- aqueous half-reaction [PtCl(OH)3(H2O)2] + 2 H⁺ + 2 e⁻ ⇌ [PtCl(OH)(H2O)2] + 2 H2O: ωB97M-V/SMD//B3LYP-D4 with 12 explicit outer waters (remark: the method's mean absolute error on like measurements is 0.19 V) E⁰ vs. standard hydrogen electrode 0.94 V
- the aqueous half-reaction [Sn(OH)2(H2O)4]²⁺ + 2 e⁻ ⇌ [Sn(OH)2(H2O)] + 3 H2O: LC-ωPBE-D3(BJ)/SMD//B3LYP-D4 with no outer waters and a literature proton hydration energy (remark: the same calculation in ωB97M-V/SMD missed its lab check; the method's mean absolute error on like measurements is 0.44 V) E⁰ vs. standard hydrogen electrode 0.33 V
- the aqueous half-reaction [WO(OH)2(H2O)3]²⁺ + e⁻ ⇌ [WO(OH)2(H2O)3]⁺: ωB97M-V/SMD//B3LYP-D4 with 12 explicit outer waters (remark: the method's mean absolute error on like measurements is 0.19 V) E⁰ vs. standard hydrogen electrode 0.05 V
- aqueous half-reaction [VOF3(H2O)2] + e⁻ ⇌ [VOF3(H2O)]⁻ + H2O: ωB97M-V/SMD//B3LYP-D4 with no outer waters and a literature proton hydration energy (remark: this method missed its lab check; the method's mean absolute error on like measurements is 0.49 V) E⁰ vs. standard hydrogen electrode 1.29 V